r2SCAN run on Ti4Co7Ge6 [Im-3m], neutral Ti-on-Co antisite (4-fold site), 34-atom cell finished: density of states within about 0.4 eV of the Fermi energy = 0.592 states/eV per atom, degree of spin polarisation around E_F = 18.40 %, total spin magnetic moment of the cell = 10.6 μ_B, largest local magnetic moment (spin contribution) = 1.063 μ_B
mBEEF run on orthorhombic TiIrSi [Pnma], neutral Ti antisite on the Ir site, 24-site supercell (remark: doubtful: the average over energy may be far from the value at the Fermi level itself, and can even change the other way) finished: density of states within about 0.4 eV of the Fermi energy = 0.589 states/eV per atom
r2SCAN+SOC run on monoclinic Ga6NAs4Sb [Cm] finished: density of states within about 0.4 eV of the Fermi energy = 0.086 states/eV per atom
LDA run on rhombohedral Sn3Te4 [R-3m] finished: density of states within about 0.4 eV of the Fermi energy = 0.503 states/eV per atom
r2SCAN run on Y4FeZn3 [P4/mmm], neutral Zn-on-Fe antisite, 32-atom cell finished: density of states within about 0.4 eV of the Fermi energy = 0.787 states/eV per atom, degree of spin polarisation around E_F = -13.54 %, largest local magnetic moment (spin contribution) = 2.732 μ_B
r2SCAN run on monoclinic Au4Cu3In [C2/m], neutral vacancy on the Cu sublattice (next to 8 Au and 4 Cu), 32-site supercell finished: density of states within about 0.4 eV of the Fermi energy = 0.306 states/eV per atom
r2SCAN run on monoclinic ZrNbV4Ir2 [Pm] finished: density of states within about 0.4 eV of the Fermi energy = 0.748 states/eV per atom, energy of mixing ΔE_mix (reference states: ZrNb5Ir2 and ZrV5Ir2, both in space group P-4m2) = 17.55 meV per atom
PBEsol+SOC run on tetragonal rutile vanadium dioxide finished: density of states within about 0.4 eV of the Fermi energy = 0.547 states/eV per atom, largest local magnetic moment (spin contribution) = 1.012 μ_B, magnitude of the largest atomic orbital magnetic moment = 0.021 μ_B
r2SCAN-L run on tetragonal Ti2TaNbC4 [P4mm], Hf substitutional on Ti (site 1 of 2), substitution level 1/8 finished: density of states within about 0.4 eV of the Fermi energy = 0.283 states/eV per atom
WC run on Nb4AlC3 [P63/mmc], Cd substituting for Nb (3-fold site), 12.5% Cd finished: density of states within about 0.4 eV of the Fermi energy = 0.324 states/eV per atom
WC run on orthorhombic Sr2CuO3 (distrontium cuprate) [Immm], C substitutional on O (next to 1 Cu), substitution level 1/15 finished: density of states within about 0.4 eV of the Fermi energy = 0.270 states/eV per atom
r2SCAN run on hexagonal Zr3Co2Ga4 [P-6], Ir substitutional on Co (next to 3 Ga and 6 Zr), substitution level 1/6 (remark: doubtful: two programs disagree under PBEsol) finished: density of states within about 0.4 eV of the Fermi energy = 0.473 states/eV per atom
PBEsol run on Ti2RhSi2 [P4/mbm], neutral Si-on-Rh antisite, 30-atom cell finished: density of states within about 0.4 eV of the Fermi energy = 0.654 states/eV per atom
r2SCAN run on trigonal Ta2NbV2N5 [P3m1], Mo substitutional on vanadium (site 1 of 2), substitution level 1/8 finished: density of states within about 0.4 eV of the Fermi energy = 0.108 states/eV per atom
MS0 run on Y8Sb3Te4S [R-3m] finished: density of states within about 0.4 eV of the Fermi energy = 0.405 states/eV per atom
TM run on WSi2C3 [P3m1], Sn substituting for C (next to 1 Si and 3 W), 16.7% Sn finished: density of states within about 0.4 eV of the Fermi energy = 0.347 states/eV per atom